DFT results

## oxygen vacancy with an added fluorine atom near the interface of Al2O3 deposited on cation-terminated In0.5Ga0.5As(001), d = 0.1 Å into In0.5Ga0.5As, measured from interface 1 (Al2O3 on the upper, cation-terminated (001) face of In0.5Ga0.5As)
DFT-HSE06 results
remark: one site in one model; one charge is only metastable; includes a wider rearrangement of the stack; this method missed its lab check
(+1/0) charge transition level above the VBM of In0.5Ga0.5As: 1.25 eV
(+1/-1) charge transition level above the VBM of In0.5Ga0.5As: 1.03 eV
(0/-1) charge transition level above the VBM of In0.5Ga0.5As: 0.81 eV